{"formula": "substitutional Pb on the Se site in freestanding 2H-WSe2 monolayer", "xc": "hybrid DFT (HSE06)", "remark": "such sites, shapes and spins missed their lab check", "net spin moment (charge +1) [μB]": 1, "distance from the Pb atom to its nearest neighbour, W (charge +1) [Å]": 3.12, "Bader charge of the Pb atom (charge +1) [e]": 0.62, "net spin moment (charge 0) [μB]": 2, "distance from the Pb atom to its nearest neighbour, W (charge 0) [Å]": 3.05, "Bader charge of the Pb atom (charge 0) [e]": 0.46}
{"formula": "interstitial oxygen near the interface between amorphous SiO2 and the underlying amorphous InGaZnO4", "case": "1.7 Å into the amorphous InGaZnO4 from interface 2, bonded to 1 O at charge +2, bonded to 1 Ga + 1 In + 1 Zn at charge -2", "xc": "hybrid DFT (HSE06)", "remark": "one site in one model", "net spin moment (charge state +2) [μB]": 2, "length of the O atom's shortest bond, to O (charge state +2) [Å]": 1.194, "intrinsic atomic orbital (IAO) charge of the O atom (charge state +2) [e]": 0.07, "largest Hirshfeld spin of one atom, on O (charge state +2) [μB]": 0.95}
{"formula": "interstitial H near the interface of nitrided SiO2 on 4H-SiC(11-20)", "case": "6.8 Å into the 4H-SiC from interface 2, bonded to 1 C at charge +1, bonded to 4 Si at charge -1", "xc": "hybrid DFT (HSE06)", "remark": "one site in one model", "net spin moment (charge state +1) [μB]": 0.00, "length of the H atom's shortest bond, to C (charge state +1) [Å]": 1.11, "intrinsic atomic orbital (IAO) charge of the H atom (charge state +1) [e]": 0.27}
{"formula": "C_Cl defect in a free-standing BiOCl monolayer", "xc": "hybrid DFT (HSE06)", "remark": "the same atoms are lower as another defect; such sites, shapes and spins missed their lab check", "net spin moment (charge 0) [μB]": 1, "distance from the C atom to its nearest neighbour, O (charge 0) [Å]": 1.33, "Bader charge of the C atom (charge 0) [e]": -0.09, "net spin moment (charge -1) [μB]": 2, "distance from the C atom to its nearest neighbour, Bi (charge -1) [Å]": 2.37, "Bader charge of the C atom (charge -1) [e]": -0.89}
{"formula": "free-standing graphene with a Stone-Wales defect", "case": "in a periodic sheet of 72 atoms", "xc": "r²SCAN+rVV10", "net spin moment [μB]": 0.00, "radius of the widest straight channel through the sheet (to the nuclei) [Å]": 1.50, "out-of-plane buckling [Å]": 1.26, "largest displacement of an atom as the defect relaxes [Å]": 0.67}
{"formula": "Mo–Se divacancy in freestanding monolayer 2H-MoSe2", "xc": "hybrid DFT (HSE06)", "remark": "the spin is unsure; may be a broken-symmetry spin state; such sites, shapes and spins missed their lab check", "net spin moment (charge 0) [μB]": 0.0}
{"formula": "additional La atom dissolved in a-SiC:H (42% H)", "case": "q = +2, ensemble mean over amorphous models, lowest-energy site in each", "xc": "DFT (r2SCAN)", "remark": "the glass is a bond-switching model; charge or spin leaves the guest in some cells", "net spin moment [μB]": 1}
{"formula": "oxygen vacancy (V_O) in the vicinity of the β-Ga2O3(-201)/amorphous Al2O3 interface", "case": "d = 3.4 Å from interface 2 into a-Al2O3, local coordination 3 × Al", "xc": "hybrid DFT (HSE06)", "remark": "one site in one model", "net spin moment (charge state +2) [μB]": 0.00, "shortest distance across the vacancy, Al-Al (charge state +2) [Å]": 3.39}